Calculated properties

Compound	Space group	Functional	ħω_p (intraband, unscreened) [eV]	Smallest principal Drude plasma energy ħω_p [eV]	ħω of the lowest plasmon [eV]	Plasmonic quality factor −ε$_{1}$/ε$_{2}$ at 633 nm	Total solar absorptance of an opaque surface [%]	T$_{lum}$ (film thickness 10 nm) [%]
Ca$_{2}$NiAl$_{3}$ intermetallic	P6$_{3}$/mmc	DFT-r2SCAN	3.44	2.81	13.33	0.15	42	25